First-principles data

PET-OMat-S (machine-learned potential) predicts that an Al-for-Si substitution (next to 4 Pd, 4 Si and 3 Ti) in TiPdSi2 (No. 31) (sublattice concentration 1/16) has an energy of substitution of -0.61 eV.
MACE-MPA-0 (machine-learned potential) gives a Ge-for-Al substitution in GaAlO3 (No. 155) (sublattice concentration 1/8) an energy of substitution of 4.21 eV.
DFT (PBEsol) gives a Ga-for-Hg substitution in ordered Cd0.5Hg0.5Te (No. 160) (sublattice concentration 1/7) (remark: doubtful: it includes the strain energy of another functional's geometry) an energy of substitution of 0.04 eV.
DFT (PBE) predicts that a Si-for-Al substitution in ordered Al0.5Ga0.5As (No. 123) (sublattice concentration 1/8) has an energy of substitution of 0.79 eV.
DFT (PBE) predicts that a N-for-C substitution in Si2CGe (No. 156) (sublattice concentration 1/9) (remark: doubtful: it includes the strain energy of another functional's geometry) has an energy of substitution of -0.02 eV.
r2SCAN+rVV10 gives a Pb-for-In substitution in ordered In0.5Ga0.5AlO3 (No. 8) (sublattice concentration 1/4) (remark: doubtful: it includes the strain energy of another functional's geometry) an energy of substitution of 3.45 eV.
DFT (PBE) predicts that a N-for-C substitution (site 4 of 4) in ordered Sn0.25Si1.25Ge0.5C (No. 156) (sublattice concentration 1/12) has an energy of substitution of 0.14 eV.
rev-vdW-DF2 predicts that a Si-for-Sb substitution in Ge2InSbSe5 (No. 156) (sublattice concentration 1/4) (remark: doubtful) has an energy of substitution of 0.12 eV.
DFT (PBEsol) gives a Hg-for-Sb substitution in a sheet of Sb2Se3 (sublattice concentration 1/14) an energy of substitution of 0.59 eV.
DFT (PBEsol) predicts that a Hg-for-Si substitution in SiAl7 (No. 123) (sublattice concentration 1/8) has an energy of substitution of 0.19 eV.
DFT (PBEsol) gives a P-for-As substitution (site 2 of 2) in Ga5As4Bi (No. 8) (sublattice concentration 1/12) (remark: doubtful) an energy of substitution of -0.08 eV.
SevenNet-0+D3(BJ) (machine-learned potential) predicts that an O-for-N substitution (site 1 of 6) in InGa3Al2N6 (No. 8) (sublattice concentration 1/12) has an energy of substitution of -1.92 eV.
DFT (PBEsol) gives C substituting for N (next to 2 Nb and 3 Ta) in TaNbN2 (P-6) (1 in 18) an energy of substitution of 1.65 eV.
SevenNet-l3i5 (machine-learned potential) gives a Zn-for-In substitution in ordered Al0.5InGa0.5O3 (No. 187) (sublattice concentration 1/6) an energy of substitution of 1.84 eV.
DFT (PBE) gives a Sn-for-Si substitution (next to 4 Pt, 3 Ti and 2 Zr) in ordered Zr0.5Ti0.5PtSi (No. 31) (sublattice concentration 1/8) (remark: doubtful: it includes the strain energy of another functional's geometry) an energy of substitution of 1.99 eV.
r2SCAN+D3(BJ) predicts that a Te-for-Se substitution in ordered W0.5Mo0.5SSe (No. 187) (sublattice concentration 1/8) has an energy of substitution of 1.01 eV.
DFT (PBEsol) gives Sb substituting for Ge in GeCS4 (I-4) (1 in 5) an energy of substitution of 1.47 eV.
DFT (PBE) predicts that a Cu-for-Ni substitution (site 1 of 2) in CoNi3Si8 (No. 65) (sublattice concentration 1/6) has an energy of substitution of 1.88 eV.
LAK gives N substituting for C (site 1 of 2) in 4H-SiC (P63mc) (1 in 16) (remark: doubtful: it includes the strain energy of another functional's geometry) an energy of substitution of 0.68 eV.
PET-OMAD-S (machine-learned potential) gives Ag substituting for Pb (site 2 of 2) in Pb2SnS3 (P21/m) (1 in 8) an energy of substitution of 1.08 eV.
SevenNet-l3i5+D3(BJ) (machine-learned potential) gives Co substituting for Fe in full-Heusler TaFe2Al (Fm-3m) (1 in 16) an energy of substitution of -0.03 eV.
DFT (PBEsol) gives a Sb-for-Sn substitution in SnGe6C (No. 156) (sublattice concentration 1/4) an energy of substitution of 0.96 eV.
optB88-vdW predicts that a Zr-for-Sc substitution in Sc2Ge2S5 (No. 164) (sublattice concentration 1/8) (remark: doubtful: it includes the strain energy of another functional's geometry) has an energy of substitution of 1.38 eV.
revPBE predicts that a F-for-O substitution (3-fold site) in NaBiTi2O6 (No. 12) (sublattice concentration 1/18) (remark: doubtful: it includes the strain energy of another functional's geometry) has an energy of substitution of 0.26 eV.